Computed values

With DFT-r2SCAN, we obtain for tetragonal MnAgZn₄ (P4/mmm) a bulk modulus of 100 GPa. Calculations on orthorhombic BaCo(PO₄)F (P2₁2₁2₁) with r²SCAN+U yield a bulk modulus of 77 GPa. Calculations on SrYPd4In2 (P-6m2) with DFT-r2SCAN yield a bulk modulus of 72 GPa. With r²SCAN+rVV10, we obtain for monoclinic C₁₂H₈CuN₂O₄ (Cc) a bulk modulus of 21 GPa. Calculations on orthorhombic Y₂Zn₅Ga (Cmcm) with DFT-r2SCAN yield a bulk modulus of 84 GPa. Calculations on tetragonal Ti₂Pt₂Cu₂InAl (P4̄m2) with DFT-r2SCAN yield a bulk modulus of 169 GPa. Calculations on orthorhombic CaNb₂O₄ (Pbcm) with DFT-r2SCAN yield a bulk modulus of 167 GPa. With DFT-r2SCAN, we obtain for EuMgGe (Pnma) a bulk modulus of 48 GPa. Calculations on monoclinic MgMnO₂ (P2₁/m) with r²SCAN+U yield a bulk modulus of 162 GPa. With DFT-r2SCAN, we obtain for monoclinic ruthenium monosilicide (C2/m) a bulk modulus of 260 GPa. Calculations on Y5RuZn4 (P4/mmm) with DFT-r2SCAN yield a bulk modulus of 72 GPa. Calculations on orthorhombic ScZr₂NiIr₂Al₃ (Amm2) with DFT-r2SCAN yield a bulk modulus of 156 GPa.